| Compound | Symmetry | Method | Remark | Formation energy [eV per atom] |
|---|---|---|---|---|
| monoclinic Cd6HgSeTe6 | #8 | PET-OMAD-S (machine-learned potential) | - | -0.36 |
| ZrPCl | P3m1 | PET-OMat-S+D3(BJ) (machine-learned potential) | - | -1.24 |
| hexagonal NbTa2CN2 | #187 | LDA | doubtful: it includes the strain energy of another functional's geometry | -1.17 |
| trigonal Cd4Mg2S3Se3 | #156 | MACE-MPA-0 (machine-learned potential) | - | -0.86 |
| orthorhombic Na2OsCl3Br3 | #42 | PBE | doubtful: it includes the strain energy of another functional's geometry | -0.92 |
| InAlN2 | I-42d | AM05 | doubtful: it includes the strain energy of another functional's geometry | -0.62 |
| orthorhombic MnFeCo3Pt3 | #47 | r2SCAN+rVV10 | doubtful: it includes the strain energy of another functional's geometry | -0.16 |
| Al6N5As | Pm | PBE | doubtful: it includes the strain energy of another functional's geometry | -1.09 |